Compound  System  Method  Remark  Result
amorphous HfO₂ with 6.7×10¹⁴ OH/cm²  reaction O-H* + HfCl4 → O-HfCl3* + HCl (first ligand exchange), cell cross-section 1.19 nm² parallel to the surface  transition-state theory on ωB97M-V//r²SCAN+rVV10  r2SCAN+rVV10 missed its lab check on barriers; one patch of a glass that a learned potential made; the products lie above the transition state  log10 of the rate constant of crossing the barrier in s⁻¹ (from the adsorbed state, 100 °C) -4.6; log10 of the rate constant of crossing the barrier in s⁻¹ (from the adsorbed state, 200 °C) -1.1; log10 of the rate constant of crossing the barrier in s⁻¹ (from the adsorbed state, 300 °C) 1.2; log10 of the rate constant of crossing the barrier in s⁻¹ (from the adsorbed state, 400 °C) 2.8
low-cristobalite SiO₂(101) carrying 4.9 single (Q³) SiOH groups per 100 Å²  reaction O-H* + SiH3(NMe2) → O-SiH3* + HNMe2 (first ligand exchange), calculated in a cell of 1.63 square nanometers  transition-state theory on HSE06-D3(BJ)//r²SCAN+rVV10 with a ωB97M-V cluster correction  r2SCAN+rVV10 missed its lab check on barriers  log10 of the rate constant of crossing the barrier in s⁻¹ (from the adsorbed state, 300 °C) 8.0; log10 of the rate constant of crossing the barrier in s⁻¹ (from the adsorbed state, 400 °C) 8.5